Simulation summary

formula & symmetry & case & functional & remark & substitution energy [eV] \\
\hline
InAl₃P₂Sb₂ & Cmm2, No. 35 & Se substitutional on Sb (Se_Sb), on 1 of 8 sublattice sites & AM05 & doubtful: it includes the strain energy of another functional's geometry & -0.49 \\
D022 niobium trialuminide & - & Ni substitutional on Nb (Ni_Nb), on 1 of 9 sublattice sites & PBEsol & - & 1.57 \\
lithium niobite (LiNbO₂) & P6₃/mmc, No. 194 & Pt substitutional on Nb (Pt_Nb), on 1 of 8 sublattice sites & AM05 & doubtful: it includes the strain energy of another functional's geometry & 6.31 \\
B1 InAs & - & Br substituting for As, 1 in 16 & r2SCAN & doubtful & -1.76 \\
Ca₃Sc₃ZnS₈ & R3̄m, No. 166 & P substitutional on S (P_S) (6-fold site), on 1 of 16 sublattice sites & PBEsol & - & 1.38 \\
Ta3W12Mo & C2/m & Bi substituting for W (site 5 of 6), 1 in 36 & MACE-MPA-0 (machine-learned potential) & - & 3.15 \\
Ag₃CuAl₂ & P3m1, No. 156 & Si substitutional on Al (Si_Al) (site 2 of 2), on 1 of 8 sublattice sites & r2SCAN & - & 0.82 \\
InAl₃B₂P₆ & P1, No. 1 & Ge substitutional on In (Ge_In), on 1 of 4 sublattice sites & HSE06 & - & 0.80 \\
Cs2Cd2AsBi & P4mm & Ga substituting for Cd, 1 in 8 & r²SCAN+rVV10+SOC & - & 0.46 \\
Y₂Pd₅Si₂ & P4/mmm, No. 123 & Zn substitutional on Si (Zn_Si), on 1 of 8 sublattice sites & N12 & doubtful: it includes the strain energy of another functional's geometry & 1.48 \\
tantalum arsenide (TaAs) & I4₁md, No. 109 & In substitutional on Ta (In_Ta), on 1 of 18 sublattice sites & PBEsol & - & 3.47 \\
V₁₃W₃ & Amm2, No. 38 & Ti substitutional on W (Ti_W) (next to 12 V and 2 W), on 1 of 6 sublattice sites & PET-OMat-S (machine-learned potential) & - & 0.43 \\
RbVN₂ & Fd3̄m, No. 227 & C substitutional on N (C_N), on 1 of 16 sublattice sites & r2SCAN & doubtful: the cell's symmetry or starting geometry may have kept it from a lower structure & 3.34 \\
ZrPtGa & P6̄2c, No. 190 & Y substitutional on Zr (Y_Zr), on 1 of 12 sublattice sites & HSE06 & - & -0.02 \\
aluminum (Al) & I4/mmm, No. 139 & substitutional Au dopant (Au_Al), on 1 of 36 sublattice sites & PBEsol & - & -0.62 \\
HfSn2Pt2S10 & P3m1 & Al substituting for Sn (site 1 of 2), 1 in 6 & GAM & doubtful: it includes the strain energy of another functional's geometry & 0.81 \\